Calculated properties

orthorhombic CaScGa (Pnma); DFT (r2SCAN); energy offset between the first and second valence bands: 0.00 eV
TbYO2(O2) (Cm); DFT (r2SCAN); energy offset between the first and second valence bands: 0.59 eV
rhombohedral Rb₄TlY₃O₈ (R3̄m); DFT (r2SCAN); energy offset between the first and second valence bands: 0.19 eV
rhombohedral Ba₄N₂HCl (R3̄m); r2SCAN+rVV10; energy offset between the first and second valence bands: 0.07 eV
orthorhombic MgTa₂S₄ (Imm2); DFT (r2SCAN); energy offset between the first and second valence bands: 1.70 eV
monoclinic InZrF₅ (P2₁/c); DFT (r2SCAN); energy offset between the first and second valence bands: 0.00 eV
RbBa2Cl5 (Immm); r2SCAN+rVV10; energy offset between the first and second valence bands: 0.16 eV
monoclinic Na₃Ba₂PaS₆ (C2/m); r2SCAN+rVV10; energy offset between the first and second valence bands: 0.13 eV